Computed values

At the hybrid DFT (HSE06) level, cesium hexafluoroantimonate (space group Fm$\bar{3}$m, No. 225) shows a formation enthalpy of -2.7 eV per atom.
At the hybrid DFT (HSE06) level, LuCd2NbO6 (space group R-3) shows a net spin moment of 0.0 Bohr magnetons per atom.
According to r2SCAN+rVV10, AgRuF$_{7}$ (silver ruthenium fluoride) (space group P2$_{1}$, No. 4) has a density of 4.58 g/cm3 and an energy of cohesion of 3.55 eV per atom.
According to DFT (PBE), lanthanum cobalt manganite (space group P2$_{1}$/c, No. 14) has an E(lowest non-FM order) − E(FM) of 13 meV per magnetic atom.
According to r2SCAN+rVV10, stannite Cu$_{2}$HgSiTe$_{4}$ has a formation enthalpy of -0.1 eV per atom.
At the r2SCAN+rVV10 level, thallium monoselenide (space group P6$_{3}$/mmc, No. 194) shows a net spin moment of 0.0 Bohr magnetons per atom.
According to DFT (r2SCAN), Cr2MoO6 (space group P42/mnm) has a density of 5.33 g/cm3 and an energy of cohesion of 5.57 eV per atom.
According to PBEsol, Reuss's bound at 300 K, Sc3Cu4Si4 (space group Immm) has a Reuss lower bound on the bulk modulus at room temperature from GGA-PBEsol of 125.6 GPa.
According to DFT (r2SCAN), KVO$_{2}$ (potassium vanadium oxide) (space group I$\bar{4}$2d, No. 122) has a mean atomic volume of 16 Å³/atom.
According to DFT (r2SCAN), MgAgSb (space group P4/nmm) has a density of states at the Fermi level of 0.292 per eV per atom.
At the DFT (r2SCAN) level, BaSi6ON8 (space group Imm2) shows a mean atomic volume of 12 Å³/atom.
According to r2SCAN+U, NiVF$_{8}$ (nickel vanadium fluoride) (space group P$\bar{1}$, No. 2) has a density of 3.15 g/cm3 and a signed distance to the hull of all other phases (positive above) of 13 meV/atom.